{"formula": "SiO2: α-quartz with 1 O and 1 P added, and 1 Si removed, in charge state +1, structure 507d50", "xc": "PBEsol", "net change in energy since the start [eV]": -0.10}
{"formula": "Ru(0001) slab with an additional 2 C and 2 O (model 444731)", "xc": "PBEsol", "net change in energy since the start [eV]": -0.55}
{"formula": "Si: the Si(001) surface with 1 Br, 1 Cl and 2 H added, structure 2938a1", "xc": "PBEsol", "net change in energy since the start [eV]": -1.60}
{"formula": "GaN: GaN with 3 N removed, in charge state +2, structure 45a7e7", "xc": "PBEsol", "net change in energy since the start [eV]": -0.17}
{"formula": "ZrO2: monoclinic ZrO2 with 1 C added and 3 O removed, in charge state −1, structure 9a123b", "xc": "DFT (r2SCAN)", "net change in energy since the start [eV]": -0.88}
{"formula": "TiN: the TiN(001) surface with 1 Cl, 1 O and 1 H added, and 1 Ti removed, structure cb89a4", "xc": "DFT (r2SCAN)", "net change in energy since the start [eV]": -1.14}
{"formula": "HfO2: polar orthorhombic HfO2 with 1 La and 2 O added, and 1 Hf removed, in charge state −1, structure 3b1dab", "xc": "DFT (r2SCAN)", "net change in energy since the start [eV]": -0.28}
{"formula": "Ge: germanium with 1 As added and 2 Ge removed, in charge state +1, structure b32625", "xc": "PBEsol", "net change in energy since the start [eV]": 0.00}
{"formula": "SiC: 4H-SiC with 3 Cl and 1 Si added, in charge state +2, structure 03901a", "xc": "PBEsol", "net change in energy since the start [eV]": -4.47}
{"formula": "MgO: MgO with 2 B and 1 H added, and 2 Mg removed, in charge state +1, structure 4a26e8", "xc": "PBEsol", "net change in energy since the start [eV]": -1.78}
{"formula": "In2O3: In2O3 with 1 F and 2 H added, structure f8e3c7", "xc": "PBEsol", "net change in energy since the start [eV]": -0.43}
{"formula": "Al2O3: α-Al2O3 with 2 N added and 1 O removed, in charge state −2, structure a189a6", "xc": "DFT (r2SCAN)", "net change in energy since the start [eV]": 0.10}
{"formula": "AlN: AlN with 2 B and 1 Si added, and 2 Al removed, in charge state +2, structure 750cb8", "xc": "PBEsol", "net change in energy since the start [eV]": 0.71}
{"formula": "WS2: monolayer WS2 with 4 O added and 1 S removed, structure 475eff", "xc": "PBEsol", "net change in energy since the start [eV]": -4.06}
{"formula": "MoS2: monolayer MoS2 with 1 Mo, 1 O and 2 H added, structure 3f6e79", "xc": "PBEsol", "net change in energy since the start [eV]": -2.75}
{"formula": "InSe: monolayer InSe with 2 O added and 1 Se removed, structure 8017f7", "xc": "PBEsol", "net change in energy since the start [eV]": -1.20}